Computed values

transition-state theory on HSE06-D3(BJ)//r2SCAN+rVV10 with a ωB97M-V cluster correction run on NH2/NH-terminated β-Si3N4(10-10) (4.5 NH2/nm², 4.5 NH/nm²), etch step (*N)2SiF2 + HF(g) + HF(g) → (*N)SiF3 + *NH + HF(g) (HF breaking the Si-N back bond, with a second HF as the proton's relay; once the site has reacted with 1 HF), in-plane cell area of 1.32 nm² (remark: r2SCAN+rVV10 missed its lab check on barriers; a higher saddle may lie on the way; a proton is already shared or passed in the adsorbed state) finished: log10 of the rate constant in s⁻¹ for reaction from the adsorbed state at 25 °C = -22.0, log10 of the rate constant in s⁻¹ for reaction from the adsorbed state at 250 °C = -7.1, log10 of the rate constant in s⁻¹ for reaction from the adsorbed state at 600 °C = 0.8